Simulation summary

Task: estimate the HSE06 hybrid DFT result for F2NpO4P [Pmmn].
Answer: calculated Eg 2.89 eV